Simulation summary

Compound  Case  Functional  Expectation value of the total spin-squared operator S² at r = 0.25 Å  Expectation value of the total spin-squared operator S² at r = 0.3 Å  Expectation value of the total spin-squared operator S² at r = 0.35 Å  Expectation value of the total spin-squared operator S² at r = 0.4 Å  Expectation value of the total spin-squared operator S² at r = 0.45 Å  Expectation value of the total spin-squared operator S² at r = 0.5 Å
single gas-phase pair of neutral P and Pt atoms  lowest-energy spin-unrestricted solution found  scalar-relativistic r2SCAN  0.76  0.75  0.76  0.76  0.76  0.76